Within r²SCAN, monoclinic InZn2AsO6 (space group C2/c, monoclinic) is found to have an electron effective mass of 0.25 m₀. triclinic Ti2MnLi3Se6 (space group P-1, triclinic) was studied in r²SCAN, where its electron effective mass equals 1.60 m₀.